{"formula": "Sr2LaPt", "sg": "P4/nmm", "xc": "revTPSS", "volume [Å³/atom]": 40.4}
{"formula": "SrMg2N2", "sg": "P-3m1", "xc": "r2SCAN meta-GGA", "volume [Å³/atom]": 14.3}
{"formula": "Pd4Au5", "sg": "I4/mmm", "xc": "r2SCAN meta-GGA", "volume [Å³/atom]": 16.3}
{"formula": "Cu2ZnGeTe3S", "sg": "Cm", "xc": "HSE06+D3", "volume [Å³/atom]": 23.9}
{"formula": "Ba2La3Si3O12F", "sg": "P63/m", "xc": "r2SCAN meta-GGA", "volume [Å³/atom]": 15.1}
{"formula": "Y2Mn5Co12", "sg": "R-3m", "xc": "r2SCAN meta-GGA", "volume [Å³/atom]": 13.5}
{"formula": "Cu2ZnSnSe3S", "sg": "P1", "xc": "HSEsol", "volume [Å³/atom]": 21.8}
{"formula": "Ruddlesden-Popper Sr3Fe2O6", "sg": "I4/mmm", "xc": "r²SCAN+U", "volume [Å³/atom]": 13.8}